DFT results

H interstitial in amorphous In-Ga-Zn-O (In:Ga:Zn = 1:1:2), 162-atom supercell, sample 5
functional: DD-PBE0
remark: a learned potential made the glass; the activation energy is too high, to judge by measurements
percolation threshold energy for long-range hopping above the most stable site, charge state +1: 1.28 eV